## interstitial H near the GeO2/Ge(110) interface, amorphous GeO2 layer, 1.8 Å away from interface 2, bonded to 1 oxygen atom(s) when the charge is +1 and 1 when it is -1
HISS results
remark: one site in one model; the H stays a proton, with its electrons on the stack's own atoms; its depth differs with its charge; the same calculation in HSE06 missed its lab check
effective Hubbard correlation energy U of the defect at charge 0: -0.42 eV

## Re [P63/mmc], O migration by the interstitial mechanism, in the fastest direction, along [001], under 1 bar each of H2O and H2, as if the solution stayed dilute and no compound formed
r²SCAN + harmonic transition-state theory results
remark: this method missed its lab check on diffusivities; reaching this path from the most stable site may cost more
common logarithm of the permeability coefficient in atoms per metre per second at 100 °C: -28.2
common logarithm of the permeability coefficient in atoms per metre per second at 400 °C: -6.6
common logarithm of the permeability coefficient in atoms per metre per second at 800 °C: 3.5

## β-Ga2O3 (C2/m) with 4.17% As occupancy of the Ga sublattice (N_As = 1.6×10²¹ cm⁻³), periodic supercell, dopant charge state q = 0, site next to 6 O, undoped r2SCAN cell parameters, site point group m, SOC not included
TASK on r²SCAN geometries results
remark: not checked against measurements; another form is close in energy, and other methods may prefer it
ΔE on doping of the lowest split VBM level: -0.072 eV
spectral weight (SW) of the lowest of the levels split from the top of the valence band: 12 %
shift of the second-lowest VBM sublevel (doped − undoped): -0.029 eV
spectral weight w of the second-lowest-lying state split from the VB edge: 81 %

## Co/Fe(100) (single adatom)
RPBE results
nearest-neighbor Fe distance at the lowest-energy site: 2.37 Å
perpendicular height over the clean surface's highest atom, in the most favorable site: 1.34 Å
Bader charge in the ground-state adsorption site: -0.28 e
magnitude of the Hirshfeld atomic spin population N↑ − N↓ of the adatom at the minimum-energy site: 2.09 μB

## hexagonal lanthanum(III) oxide, bismuth dopant on a lanthanum site, overall spin moment 0 μB when the defect charge is 0, 1 μB when it is -1, metastable arrangement when it is 0
HISS results
remark: one charge is never the lowest (negative U); the host also self-traps holes; such values missed their lab check
vertical photoluminescence energy for hole capture at charge -1: 3.04 eV

## the gas-phase oxidative addition Rh(EtCp) + Cl2 → Rh(EtCp)Cl2
collision theory for hard spheres 5 Å across results
remark: not checked against measurements; no saddle was found, and the real rate may be far lower; needs a change of spin, so may be far slower; may be far slower at low pressure
upper limit of log10 of the reaction rate constant in cm³ per molecule per second (S = 0 pathway, 100 °C, P → ∞): -9.5
upper limit of log10 of the reaction rate constant in cm³ per molecule per second (S = 0 pathway, 200 °C, P → ∞): -9.5
upper limit of log10 of the reaction rate constant in cm³ per molecule per second (S = 0 pathway, 300 °C, P → ∞): -9.4
upper limit of log10 of the reaction rate constant in cm³ per molecule per second (S = 0 pathway, 400 °C, P → ∞): -9.4

## gaseous SbH2(NiPr2), name: (diisopropylamido)dihydridoantimony
ωB97M-V//ωB97X-D3(BJ) results
remark: not checked against measurements; the ion is at best metastable
adiabatic ionization energy: 7.21 eV
EA (adiabatic): -0.25 eV
anion VDE: 1.22 eV

## parallel GaSe-type AlS/HfS2 heterobilayer (AlS on top) in AbC/AbbA stacking, stacking order: bottom → top, anions: uppercase, in-plane lattices: strained to match
LDA results
remark: not checked against measurements
interlayer separation measured between the facing planes of atoms: 2.890 Å
electrostatic potential step Δφ across the slab (vacuum above minus below): 130.3 mV
interlayer C-mode frequency (rigid-layer approximation): 21.2 1/cm
rigid-layer breathing mode frequency: 38.8 1/cm

## AlN(0001) with a 3:4 F:top-layer Al ratio, after substitution of 1.0 N nm⁻² by 3 F apiece, reaction N(surface) + 3 HF(g) → 3 F(surface) + NH3(g), 1.00 nm² surface cell
rev-vdW-DF2//r²SCAN+rVV10 results
remark: not checked against measurements; a rebuilt layer, which a real surface needn't reach; the polar slab has an unscreened field
mean energy change of the reaction on going from zero to this coverage: -3.91 eV

## a single V adatom on monolayer 1T-HfS2
transition-state theory on HSE06//r²SCAN+rVV10 with r²SCAN+rVV10's prefactor results
remark: the same calculation in r2SCAN+rVV10 missed its lab check on barriers; the program warned about an electronic state; may depend on the cell and k-mesh
adatom hop rate per path along the easy diffusion direction at 25 °C: 2100 s⁻¹
adatom hop rate per path along the easy diffusion direction at 100 °C: 170000 s⁻¹
adatom hop rate per path along the easy diffusion direction at 250 °C: 2.6e+07 s⁻¹
adatom hop rate per path along the easy diffusion direction at 400 °C: 4.2e+08 s⁻¹

## non-crystalline In-Zn oxide of metal composition In:Zn = 1:3, O atom (bonded to 4 Zn; 2.88 Å from the defect) at interstitial H (charge -1; as H on metal; nearest metals Zn at 1.7 Å, In at 1.9 Å, Zn at 2.2 Å, In at 2.5 Å and Zn at 2.9 Å)
HSE06 on r²SCAN geometries results
remark: such values missed their lab check; a learned potential made the glass; usually not the lowest form at this charge
nuclear quadrupole coupling constant C_Q of ¹⁷O: -2.73 MHz

## β-gallia, carbon dopant on an oxygen site neighboring an iron dopant on a gallium site, charge +3, spin 2, on the Ga site with 6 O at a mean 2.00 Å and the O site with 3 Ga at a mean 1.87 Å, about Cs symmetry, nucleus: O with 3 Ga at 1.87 to 2.09 Å and 1 Fe at 2.15 Å, 2.15 Å from the atom with the most spin
HSE06 results
integrated p spin density inside the atomic PAW sphere: 0.045 electrons